DFT results

formula, symmetry, case, method, remark, result
F4 Fe3 Mn1 Se4, P3m1, -, TM, doubtful: it includes the strain energy of another functional's geometry, energy of mixing from MnSeF and FeSeF in the P3m1 structure 14.96 meV/atom
F7 Na2 Ni1 V1, Imma, "neutral vacant F site (next to 1 V), 44-atom simulation cell, with respect to the elemental phases", DFT (PBEsol), not the ground state, defect formation energy 5.1 eV
HfCoGe, P-62m, -, DFT (PBEsol), -, net moment 0.1 μB per atom
Au1 Cd1 Cs2 O1, P-1, -, DFT (r2SCAN), -, density of states within about 0.4 eV of the Fermi level 0.177 states/eV per atom
Al2 Cu1 O4, I4₁/amd, "Zn on the Cu site, 1 in every 4 substituted", hybrid DFT (HSE06), doubtful: it includes the strain energy of another functional's geometry, substitution energy -2.5 eV
skutterudite CeRu₄P₁₂, -, "neutral P antisite on the Ru site, cell size N_atoms = 34", optB88-vdW+SOC, "doubtful: the moment doesn't fit the electron count, so bands are partly filled on this k-mesh", "net spin moment of the cell 2.044 μB; largest spin moment on one atom 0.836 μB; largest orbital moment on one atom, in size 0.416 μB"
Hg1 Se2 Te1 Zn2, P3m1, "Fe on the Zn site (next to 4 Se), 1 in every 8 substituted", r²SCAN0, doubtful, calculated widest gap near the Fermi level 1.753 eV
As1 Ga3 In3 Sb5, Cm, "neutral vacant Ga site (next to 2 As and 2 Sb), cell size N_atoms = 36", optB88-vdW, -, density of states within about 0.4 eV of the Fermi level 0.300 states/eV per atom